Simulation summary

1. Y$_2$SiS in P4/mmm: PBEsol formation energy -1.50 eV/atom
2. AlRh$_2$NiC in P4/mmm: LDA formation energy -0.27 eV/atom
3. KNaTeBr$_2$Cl$_4$ in C2: r2SCAN+D3(BJ)-ATM formation energy -1.37 eV/atom
4. Ba$_2$AlInO$_5$ in Fmm2: PBEsol+D3(BJ) (remark: doubtful: it includes the strain energy of another functional's geometry) formation energy -2.59 eV/atom
5. ZnGe$_2$ in Fm$\bar{3}$m: mBEEF formation energy 0.24 eV/atom
6. Ca2LaTaO6 in R-3: HSE06 formation energy -3.19 eV/atom
7. Ru$_2$Pt in I4/mmm: SOGGA formation energy -0.01 eV/atom
8. WSn in P6/mmm: TPSS formation energy 0.37 eV/atom
9. PoTe$_3$Se$_8$ in P2/m: PBEsol+D3(BJ)+SOC (remark: doubtful: it includes the strain energy of another functional's geometry) formation energy 0.01 eV/atom
10. Pd$_2$AuCu$_3$ in P4/mmm: r²SCAN formation energy -0.13 eV/atom
11. SrLuZn2Ga2 in P-3m1: r2SCAN+rVV10 (remark: doubtful: it includes the strain energy of another functional's geometry) formation energy -0.55 eV/atom
12. Na$_2$SnAs$_2$ in P$\bar{3}$m1: TPSS formation energy -0.18 eV/atom